DFT results

Q: What does SevenNet-0 (machine-learned potential) give for a (110)-oriented surface of LaAlGe (lanthanum aluminum germanide) in I41md, #109 (film 4.5 angstroms in thickness)?
A: The E_surf is 0.78 J/m2.

Q: What does PET-OMat-S+D3(BJ) (machine-learned potential) give for a (010)-oriented surface of MgZnO2 (magnesium zinc oxide) in Pmc21, #26 (film 16.8 angstroms in thickness)?
A: The E_surf is 1.55 J/m2.